First-principles data

With PBEsol, we obtain for substitutional Se on the Cl site (next to 2 Mn) in Fr2MnCl4 [I4/mmm, No. 139] (site fraction 1/16) a lattice constant c of 16.91 Å, a mean distance from the doped site to its 2 nearest neighbours of 2.415 Å and a change in volume per atom of -0.383 %.
Calculations on TeSe [P212121, No. 19] with r2SCAN (remark: doubtful) yield a density of states within about 0.4 eV of the Fermi level of 0.376 states/eV per atom.
Calculations on FeGe [Pm-3m, No. 221] with HSE06 (remark: doubtful) yield a density of states within about 0.4 eV of the Fermi level of 0.135 states/eV per atom.
With PBEsol, we obtain for substitutional Pd on the In site in A15 Nb3In (site fraction 1/8) a density of states within about 0.4 eV of the Fermi level of 1.241 states/eV per atom.
Calculations on WVS3Te [P3m1] with HSE06+D3(BJ) yield a largest spin moment on one atom of 1.274 μB.
With r2SCAN, we obtain for substitutional Re on the Ti site in LN-type ZnTiO3 (site fraction 1/8) (remark: doubtful) a substitution energy of 5.89 eV.
With PBEsol, we obtain for ordered PdTeSe0.5S0.5 [P21, No. 4] a lattice constant a of 6.021 Å, a lattice constant b of 7.297 Å, a lattice constant c of 6.056 Å, a density of 7.229 g/cm³, a mean distance to the nearest neighbour of 2.439 Å and a β of the conventional cell of 91.23 °.
Calculations on a thin film exposing the (001) face of Ca2PtAs2 (roughly 10 angstroms thick, using the ordered phase's crystallographic axes) with SG4 yield a density of states within about 0.2 eV of the Fermi level of 0.577 states/eV per atom.